Calculated properties

1. FeCoPtPd [Pmmm]: MACE-MPA-0 (machine-learned potential) V/N 14 Å^3/atom